Calculated properties

trigonal Nb3SICl6 [#156]; r2SCAN+rVV10; theoretical band gap: 0.99 eV
hexagonal ZrIrSn(11-21) surface [#189], terminated by 2 Ir, with 2 Zr beneath; r²SCAN; work function Φ: 4.16 eV
monoclinic Y3Se4(001) surface [#12], Se-terminated, with Y beneath; r2SCAN+rVV10; work function Φ: 3.71 eV
monoclinic YAl3N4 [#8], V_N, position 2a, x/a = 0.57, y/b = 0, z/c = 0.27; HSE (remark: further charges may be stable); (0/1-) thermodynamic transition level above the valence band edge: 3.23 eV; (0/1-) thermodynamic transition level below the conduction band edge: 0.51 eV